Rh-Co compound RhCo in No. 166, (10-10) surface plane, 6.1 Å thick
functional: PBE
density of electronic states g(E) within roughly 0.2 eV on either side of the Fermi level: 1.525 states/eV per atom
spin polarization P close to the Fermi level: -38.19 %
largest on-site spin moment: 2.069 μ_B

Ag-Cu-Sn compound Ag2CuSn in No. 59, (100) surface plane, 9.4 Å thick
functional: RPBE
density of electronic states g(E) within roughly 0.2 eV on either side of the Fermi level: 0.301 states/eV per atom